First-principles data

r2SCAN+rVV10 gives monoclinic Sr2CuAs2 (space group C2/m, no. 12) a number of electrons in occupied 3d states per Cu atom of 9.8, an EF-referenced center of mass of the occupied Cu 3d partial DOS of -3.71 eV, a number of electrons in occupied 4s states per As atom of 1.7, an EF-referenced center of mass of the occupied As 4s partial DOS of -11.10 eV, a number of electrons in occupied 4p states per As atom of 4.5 and an EF-referenced center of mass of the occupied As 4p partial DOS of -3.00 eV.
r2SCAN+rVV10 gives monoclinic Ba3P2Se8 (space group P21/c, no. 14) a number of electrons in occupied 5p states per Ba atom of 6.0, a Ba 5p-band center vs. VBM (occupied states) of -12.63 eV, a number of electrons in occupied 3p states per P atom of 3.0, a number of electrons in occupied 4p states per Se atom of 4.8 and a Se 4p-band center vs. VBM (occupied states) of -2.08 eV.
r2SCAN meta-GGA gives monoclinic Pb4FeSb6S14 (space group P21/c, no. 14) a number of electrons in occupied 6s states per Pb atom of 2.0, a Pb 6s-band center vs. VBM (occupied states) of -7.82 eV, a number of electrons in occupied 6p states per Pb atom of 1.5, a number of electrons in occupied 3d states per Fe atom of 6.3, a Fe 3d-band center vs. VBM (occupied states) of -2.99 eV and a number of electrons in occupied 5s states per Sb atom of 1.8.
r2SCAN meta-GGA predicts that tetragonal Ca2CuGa7 (space group P-4m2, no. 115) has a number of electrons in occupied 3d states per Cu atom of 9.7, an EF-referenced center of mass of the occupied Cu 3d partial DOS of -3.18 eV, a number of electrons in occupied 4s states per Ga atom of 1.1, an EF-referenced center of mass of the occupied Ga 4s partial DOS of -6.90 eV, a number of electrons in occupied 4p states per Ga atom of 2.4 and an EF-referenced center of mass of the occupied Ga 4p partial DOS of -3.49 eV.
r2SCAN meta-GGA predicts that rhombohedral Cu3Ag (space group R-3m, no. 166) has a number of electrons in occupied 3d states per Cu atom of 9.8, an EF-referenced center of mass of the occupied Cu 3d partial DOS of -2.79 eV, a number of electrons in occupied 4d states per Ag atom of 9.8 and an EF-referenced center of mass of the occupied Ag 4d partial DOS of -5.29 eV.
r2SCAN meta-GGA predicts that orthorhombic Fe2Rh5Ge (space group Pbam, no. 55) has a number of electrons in occupied 3d states per Fe atom of 6.4, an EF-referenced center of mass of the occupied Fe 3d partial DOS of -3.79 eV, a number of electrons in occupied 4d states per Rh atom of 8.4, an EF-referenced center of mass of the occupied Rh 4d partial DOS of -2.76 eV, a number of electrons in occupied 4s states per Ge atom of 1.3 and an EF-referenced center of mass of the occupied Ge 4s partial DOS of -9.91 eV.
r2SCAN meta-GGA predicts that rhombohedral Pd3Se8 (space group R-3, no. 148) has a number of electrons in occupied 4d states per Pd atom of 8.9, an EF-referenced center of mass of the occupied Pd 4d partial DOS of -3.67 eV, a number of electrons in occupied 4p states per Se atom of 4.2 and an EF-referenced center of mass of the occupied Se 4p partial DOS of -4.08 eV.
r2SCAN meta-GGA gives tetragonal Hf2Fe5GeB2 (space group P4/mbm, no. 127) a number of electrons in occupied 4p states per Ge atom of 3.1, an EF-referenced center of mass of the occupied Ge 4p partial DOS of -4.01 eV, a number of electrons in occupied 2p states per B atom of 2.7 and an EF-referenced center of mass of the occupied B 2p partial DOS of -3.94 eV.
r2SCAN meta-GGA gives tetragonal Cu4Au4Zn (space group I4/mmm, no. 139) a number of electrons in occupied 3d states per Cu atom of 9.8, an EF-referenced center of mass of the occupied Cu 3d partial DOS of -2.72 eV, a number of electrons in occupied 5d states per Au atom of 9.8, an EF-referenced center of mass of the occupied Au 5d partial DOS of -4.91 eV, a number of electrons in occupied 3d states per Zn atom of 10 and an EF-referenced center of mass of the occupied Zn 3d partial DOS of -7.77 eV.
r2SCAN meta-GGA gives hexagonal Ba3Sr2InAl5 (space group P-6m2, no. 187) a number of electrons in occupied 5p states per Ba atom of 5.9, an EF-referenced center of mass of the occupied Ba 5p partial DOS of -14.18 eV, a number of electrons in occupied 5s states per In atom of 1.6, an EF-referenced center of mass of the occupied In 5s partial DOS of -4.84 eV, a number of electrons in occupied 5p states per In atom of 3.3 and an EF-referenced center of mass of the occupied In 5p partial DOS of -0.71 eV.
r2SCAN meta-GGA gives Ca6Ag2Sn7 (space group C2/m) a number of electrons in occupied 4d states per Ag atom of 9.8, an EF-referenced center of mass of the occupied Ag 4d partial DOS of -5.28 eV, a number of electrons in occupied 5s states per Sn atom of 1.6, an EF-referenced center of mass of the occupied Sn 5s partial DOS of -7.21 eV, a number of electrons in occupied 5p states per Sn atom of 3.5 and an EF-referenced center of mass of the occupied Sn 5p partial DOS of -2.11 eV.
r2SCAN meta-GGA gives orthorhombic Ag2Au6Ge (space group Cmmm, no. 65) a number of electrons in occupied 4d states per Ag atom of 9.9, an EF-referenced center of mass of the occupied Ag 4d partial DOS of -4.48 eV, a number of electrons in occupied 5d states per Au atom of 9.7, an EF-referenced center of mass of the occupied Au 5d partial DOS of -4.37 eV, a number of electrons in occupied 4s states per Ge atom of 1.7 and an EF-referenced center of mass of the occupied Ge 4s partial DOS of -8.25 eV.
r2SCAN meta-GGA gives monoclinic Ti3Fe2Pd2As4 (space group Pm, no. 6) a number of electrons in occupied 3d states per Ti atom of 2.9, an EF-referenced center of mass of the occupied Ti 3d partial DOS of -2.22 eV, a number of electrons in occupied 3d states per Fe atom of 6.8, an EF-referenced center of mass of the occupied Fe 3d partial DOS of -2.82 eV, a number of electrons in occupied 4d states per Pd atom of 9.2 and an EF-referenced center of mass of the occupied Pd 4d partial DOS of -3.72 eV.
r2SCAN meta-GGA predicts that tetragonal Y2Pt3GaAl4 (space group P-4m2, no. 115) has a number of electrons in occupied 4p states per Ga atom of 2.4, an EF-referenced center of mass of the occupied Ga 4p partial DOS of -3.64 eV, a number of electrons in occupied 3p states per Al atom of 2.2 and an EF-referenced center of mass of the occupied Al 3p partial DOS of -3.47 eV.
r2SCAN+rVV10 predicts that Ba4SiI4 (space group C2/m) has a number of electrons in occupied 5p states per Ba atom of 6.0, a Ba 5p-band center vs. VBM (occupied states) of -14.10 eV, a number of electrons in occupied 3p states per Si atom of 4.5, a Si 3p-band center vs. VBM (occupied states) of -0.36 eV, a number of electrons in occupied 5p states per I atom of 5.7 and an I 5p-band center vs. VBM (occupied states) of -4.15 eV.
r2SCAN+rVV10 gives triclinic Bi2AlSe2BrCl4 (space group P-1, no. 2) a number of electrons in occupied 4p states per Br atom of 5.5, a Br 4p-band center vs. VBM (occupied states) of -2.12 eV, a number of electrons in occupied 3p states per Cl atom of 5.5 and a Cl 3p-band center vs. VBM (occupied states) of -2.72 eV.
r2SCAN meta-GGA predicts that MgVNi2 (space group P4/mmm) has a number of electrons in occupied 3d states per V atom of 4.0, an EF-referenced center of mass of the occupied V 3d partial DOS of -2.56 eV, a number of electrons in occupied 3d states per Ni atom of 8.9 and an EF-referenced center of mass of the occupied Ni 3d partial DOS of -2.30 eV.
r2SCAN meta-GGA gives hexagonal La5Sn3Se (space group P63/mcm, no. 193) a number of electrons in occupied 5d states per La atom of 2.0, an EF-referenced center of mass of the occupied La 5d partial DOS of -2.00 eV, a number of electrons in occupied 4f states per La atom of 0.1, an EF-referenced center of mass of the occupied La 4f partial DOS of -1.45 eV, a number of electrons in occupied 5s states per Sn atom of 1.4 and an EF-referenced center of mass of the occupied Sn 5s partial DOS of -6.86 eV.
r2SCAN meta-GGA gives triclinic ErWO4Br (space group P-1, no. 2) a number of electrons in occupied 5d states per Er atom of 1.2, an Er 5d-band center vs. VBM (occupied states) of -3.95 eV, a number of electrons in occupied 5d states per W atom of 3.1, a W 5d-band center vs. VBM (occupied states) of -5.29 eV, a number of electrons in occupied 2p states per O atom of 4.8 and an O 2p-band center vs. VBM (occupied states) of -3.79 eV.
r2SCAN meta-GGA predicts that orthorhombic BaSrAg10 (space group Pmmm, no. 47) has a number of electrons in occupied 5p states per Ba atom of 6.0, an EF-referenced center of mass of the occupied Ba 5p partial DOS of -14.17 eV, a number of electrons in occupied 4d states per Ag atom of 9.9 and an EF-referenced center of mass of the occupied Ag 4d partial DOS of -4.92 eV.
r2SCAN meta-GGA predicts that orthorhombic BaCuIn2 (space group Cmcm, no. 63) has a number of electrons in occupied 5p states per In atom of 2.6 and an EF-referenced center of mass of the occupied In 5p partial DOS of -2.35 eV.
r2SCAN meta-GGA predicts that orthorhombic GaCrS3 (space group Pnma, no. 62) has a number of electrons in occupied 4s states per Ga atom of 1.0, a Ga 4s-band center vs. VBM (occupied states) of -7.62 eV, a number of electrons in occupied 4p states per Ga atom of 1.7, a number of electrons in occupied 3d states per Cr atom of 4.7, a Cr 3d-band center vs. VBM (occupied states) of -1.82 eV and a number of electrons in occupied 3p states per S atom of 4.6.
r2SCAN meta-GGA predicts that orthorhombic Y3Ga4 (space group Cmcm, no. 63) has a number of electrons in occupied 4d states per Y atom of 2.0, an EF-referenced center of mass of the occupied Y 4d partial DOS of -1.74 eV, a number of electrons in occupied 4s states per Ga atom of 1.0, an EF-referenced center of mass of the occupied Ga 4s partial DOS of -6.49 eV, a number of electrons in occupied 4p states per Ga atom of 2.3 and an EF-referenced center of mass of the occupied Ga 4p partial DOS of -2.45 eV.
r2SCAN meta-GGA predicts that Ta2InC (space group P63/mmc) has a number of electrons in occupied 2p states per C atom of 3.2 and an EF-referenced center of mass of the occupied C 2p partial DOS of -5.42 eV.